Task: estimate the DFT (PBE) result for Ba3SrZr2O8 [Amm2] (remark: doubtful).
Answer: mean electron mass 0.53 m_e

Q: What does DFT (PBE) give for Au4Zn [R-3m] (+2.4% biaxial strain in the (0001) plane, other dimensions held)?
A: The mean distance to the nearest neighbour is 2.850 Å, the shortest distance from Zn to its first shell of neighbours is 2.754 Å and the longest distance from Zn to its first shell of neighbours is 2.999 Å.